Computed values

compound & symmetry & case & theory & remark & theoretical band-gap energy [eV] \\
\hline
GeBi2Se4 & R-3m & - & OFR2 & - & 0.0 \\
Au3BiTe4 & C2/m & constrained to the Ag3BiTe4 lattice & DFT (r2SCAN) & - & 0.0 \\
NaBa2O6Br & Fm-3m & on the lattice of NaBa2O6I & rSCAN & - & 1.3 \\
Al7P6Sb & Cm & - & DSH & - & 1.4 \\
ordered Cd0.8Zn0.2S & R3m & (0001) biaxial strain, ε_∥ = +2.4%, ε_⊥ = 0 & hybrid DFT (HSE06) & - & 2.1 \\
LuZrNO2 & I212121 & at 8 GPa & hybrid DFT (HSE06) & - & 3.5 \\
MgCdSSe & R3m & - & r²SCAN+D4 & - & 1.8 \\
Sr5La & P4/mmm & - & hybrid DFT (HSE06) & - & 0.0 \\
Ta4RhNi & I422 & - & hybrid DFT (HSE06) & - & 0.0 \\
Ti4PtS10 & C2/m & biaxially strained by +3% in the (001) plane & rev-vdW-DF2 & doubtful: the gap is so narrow that the bands may be crossed or inverted & 0.1 \\
Zr3PtS8 & P-3m1 & - & SCAN0 & - & 2.3 \\
Cu5S & C2/m & - & DFT (PBEsol) & - & 0.0 \\